At the r²SCAN+rVV10 level, the reaction Mg-O-H* + ZnEt2 → Mg-O-ZnEt* + C2H6 (next cycle's ligand exchange; following O-H* + MgCp2 → O-Mg(C5H5)* + CpH and then O-Mg(C5H5)* + H2O → O-Mg(OH)* + CpH; the grafted Mg is bonded to two O and one OH of the surface) on (101)-oriented alpha-cristobalite SiO₂ with a silanol number of 4.9 OH/nm2 (all single silanols) (simulation cell of area 1.63 nm²) (remark: not checked against measurements; includes a rearrangement of the surface; other bonds change too; the starting surface has a lower form) shows an E(pre-reaction complex) − E(surface) − E(gas-phase reactant) of -1.11 eV.

According to r²SCAN+rVV10, the etch step (*Ge)3GeBr + HF(g) → (*Ge)2GeBrF + *GeH (HF breaking the Ge-Ge back bond) on Br-terminated Ge(111) (one Br per surface Ge atom) (in-plane cell area of 1.25 nm²) (remark: not checked against measurements) has an E_ads = E(surface + reactant) − E(surface) − E(reactant) of -0.22 eV and a reaction energy at the most favourable site found (product relative to separated reactants) of 1.17 eV.